Computed values

Formula; Symmetry; Functional; Effective mass of electrons [m_0]
ordered MgSn0.25Ge0.25Si0.5N2; P1; r2SCAN+D3(BJ)-ATM; 0.31
Sr2ZnN2; I4/mmm; PW91; 0.34